r2SCAN+U gives orthorhombic VO in Pmmn a mean linear thermal expansion at 300 K of 8.4 ppm/K, a mean linear thermal expansion from 300 to 1000 K of 10.2 ppm/K, a fully quasi harmonic thermal expansion at 300 K of 8.7 ppm/K, a mean Gruneisen parameter at 300 K of 1.35, a thermal pressure at 300 K of 4.4 MPa/K and a zero point swelling of 0.87 % of volume.
DFT (r2SCAN) gives Zr3GeO8 in I-42m a mean linear thermal expansion at 300 K of 6.4 ppm/K, a mean linear thermal expansion from 300 to 1000 K of 7.6 ppm/K, a fully quasi harmonic thermal expansion at 300 K of 6.6 ppm/K, a mean Gruneisen parameter at 300 K of 1.46, a thermal pressure at 300 K of 4.0 MPa/K and a zero point swelling of 0.65 % of volume.